{"formula": "wurtzite Al0.67Sc0.33N with Zn on 8.33% of the cation sites and Hf on 8.33% of the cation sites", "case": "stress-free, one quasi-random Al24Sc16Hf4Zn4N48 cell, single domain", "xc": "r2SCAN", "remark": "not checked against measurements", "e31 [C m⁻²]": -0.71, "e15 [C m⁻²]": -0.20, "clamped-film piezoelectric coefficient e31,f [C m⁻²]": -3.08}
{"formula": "Ti on the Sc sublattice at the Σ5 (310)[001] symmetric tilt GB of Cu3Au-type Al3Sc", "case": "solute replacing Sc at 3.7 Å from the GB plane, coverage of 1 atom per 1.06 nm²", "xc": "r2SCAN", "remark": "not checked against measurements", "segregation energy relative to a substitutional site in bulk Al3Sc (negative = favorable segregation) [eV]": -0.25}
{"formula": "α-cristobalite SiO2(101) with 4.9 single silanols per nm²", "case": "band of the Si-O stretch of OH bonded to Hf and Si (mixed with the motion of the slab's own bonds; one mode per cell) at the reacting site before the step O-HfCl3* + H2S → O-HfCl2(SH)* + HCl (earlier: HfCl4 binds at O-H and loses Cl as HCl), 1.6 nm² cell", "xc": "PBEsol", "remark": "such values missed their lab check in r2SCAN+rVV10; less sure, as it couples to atoms that were held", "vibrational frequency in the harmonic approximation [cm^-1]": 809}
{"formula": "Si2H6* on Si-terminated CoSi2(111)", "xc": "detailed balance with unit sticking on rev-vdW-DF2", "remark": "this method missed its lab check on binding energies; an adsorbed state has a lower form, perhaps behind a barrier", "log10 of the desorption rate constant in s⁻¹ at 200 °C": 11.9, "log10 of the desorption rate constant in s⁻¹ at 300 °C": 12.3, "log10 of the desorption rate constant in s⁻¹ at 400 °C": 12.6}